DFT results

Within HSE12s, the (100) face of Pt7Ag5 (P2/m, #10) (11.9-Å-thick slab) is found to have an electronic DOS in a window of about ±0.2 eV centered on the Fermi energy of 0.435 states/eV per atom. The (110) face of Pd8Sn (I4/mmm, #139) (11.7-Å-thick slab) was studied in r2SCAN, where its electronic DOS in a window of about ±0.2 eV centered on the Fermi energy equals 1.026 states/eV per atom. Within HSE06, ScIrGa2 (Cmcm, #63) is found to have an electronic DOS in a window of about ±0.2 eV centered on the Fermi energy of 0.472 states/eV per atom. Within HSEsol, a film with its surfaces parallel to the (110) planes of Ir2CoGe4 (ca. 10 Å thick, in the ordered crystal's own setting, outermost Ge sites occupied by Al) is found to have an electronic DOS in a window of about ±0.2 eV centered on the Fermi energy of 0.381 states/eV per atom.